With ωB97M-V//ωB97X-D3(BJ), we obtain for the gas-phase dissociation TiCpBr3 → TiBr3 + Cp (remark: not checked against measurements) a D_0 of 2.99 eV.

Calculations on a Zn atom (bonded to 4 O at 1.92 to 2.09 Å) in amorphous phase of In-Ga-Zn-O with 1:1:4 cation stoichiometry (pristine, quenched model 1) with HSE06 on r²SCAN geometries (remark: such values missed their lab check; a learned potential made the glass) yield a ⁶⁷Zn quadrupolar coupling constant C_Q of 20.4 MHz.

Calculations on V_O near the interface of SiO2 on Si0.5Ge0.5(001), Si0.5Ge0.5 lattice-matched in plane to Si (2.7 Å deep in the a-SiO2 layer measured from interface 1, bonded to 2 Si) with HSE (remark: one site in one model; one charge is only metastable; this method missed its lab check) yield a (+1/0) charge transition level above the VBM of Si0.5Ge0.5 of -3.14 eV, a (+1/0) charge transition level below the CBM of Si0.5Ge0.5 of 3.88 eV, a (+1/0) charge transition level above the VBM of amorphous SiO2 of 1.01 eV and a thermodynamic transition level (+1/0), energy below the conduction band minimum of amorphous SiO2 of 6.46 eV.

Calculations on randomly located carbon interstitial defects (C_i) in hexagonal cobalt metal (space group P63/mmc) (concentration of 6.2 per 100 lattice sites, magnetic moments initialized parallel) with r²SCAN on PBEsol geometries (remark: this functional tends to overestimate metals' moments) yield an average magnitude of the atomic magnetic moments of 1.61 Bohr magnetons and a largest local magnetic moment magnitude of 2.00 Bohr magnetons.

With r²SCAN with semicore states, we obtain for an O atom (bonded to 3 In and 1 Zn at 2.02 to 2.35 Å) in amorphous phase of In-Ga-Zn-O with 2:2:1 cation stoichiometry (pristine, quenched model 2) (remark: such values missed their lab check; a learned potential made the glass) a nuclear quadrupole coupling constant C_Q of ¹⁷O of -2.36 MHz.

Calculations on an isolated pair of neutral Te and Lu atoms (lowest electronic state found, spin-unrestricted) with scalar-relativistic PBE0 (remark: unlike r2SCAN's) yield a net number of unpaired electrons at 1 Å of 1.

Calculations on a gallium antisite on the arsenic site in zinc blende gallium monoarsenide (charge +1, spin 3/2, about Td symmetry, nucleus: As with 4 Ga at 2.45 Å, 6.95 Å from the atom with the most spin, mean of 12 alike) with HSE (remark: the ground state is unsure) yield a C_Q(⁷⁵As) of 4.20 MHz, a η of 0.03, a net unpaired spin inside the atomic Voronoi polyhedron of 0.003 electrons and a net p-electron spin within the atom's projector augmented-wave sphere of 0.002 electrons.

Calculations on a near-interface oxygen vacancy at SiO2/4H-SiC(1-100) (5.5 Å deep in the a-SiO2 layer measured from interface 2, bonded to 2 Si) with TASK (remark: one site in one model; one charge is only metastable; the same calculation in HSE06 missed its lab check) yield a thermodynamic transition level ε(+1/0) relative to the 4H-SiC valence band maximum of -0.18 eV.

Calculations on AlMe2Cl adsorbed on fluorinated β-Ga2O3(010), with 2.9 terminal F and 8.7 bridging F per nm² (molecular adsorption, coverage 0.73 nm⁻²) with r²SCAN+rVV10 (remark: the surface is metastable, as it has a lower form; at best metastable, as a reacted form is lower in r2SCAN+rVV10) yield a surface deformation energy of 1.50 eV, an adsorbate contribution to the deformation energy of 1.25 eV, an interaction energy of the deformed adsorbate and surface of -5.19 eV and a nonlocal vdW term of the adsorption energy of -0.42 eV.

Calculations on gold cluster (n = 2) on a bare alpha-phase Al2O3(0001) substrate (before reaction with the surface) with GGA-PBEsol (remark: the same calculation in r2SCAN+rVV10 missed its lab check; the flat form isn't level) yield an energy of the heaped or upright form less the flat-lying form of 0.35 eV.

With transition-state theory on ωB97M-V//r²SCAN+rVV10, we obtain for the reaction O-[C3H9Si]* + HfI4 → O-HfI3* + [C3H9Si]I at a full inhibitor layer of (dimethylamino)trimethylsilane (bound by SiMe3(NMe2) + H* → SiC3H9* + C2H7N; 2.8 per nm²), less one molecule per cell, on amorphous SiO2 with 4.1 OH/nm² (A = 1.45 nm², P = 10 Pa) (remark: not checked against measurements; an unconfirmed saddle; one patch of a glass that a learned potential made; the slab has a lower form; with estimated vibrations) a lg(r_net / s⁻¹) per site, competing pathways excluded, T = 150 °C of -15.2, a lg(r_net / s⁻¹) per site, competing pathways excluded, T = 250 °C of -12.5 and a lg(r_net / s⁻¹) per site, competing pathways excluded, T = 350 °C of -10.7.

Calculations on the gas-phase dissociative ionization e⁻ + Mo(CNMe) → Mo + CNMe⁺ + 2 e⁻ (CNMe: methyl isocyanide) with B2GP-PLYP-D3(BJ)//ωB97X-D3(BJ) (remark: not checked against measurements; a ground state's spin is unsure; spin-contaminated) yield a thermochemical reaction threshold ΔE(0 K) of 11.89 eV.